{"formula": "WSeTe", "case": "2D sheet", "xc": "optB86b-vdW", "theoretical Eg^dir [eV]": 1.485}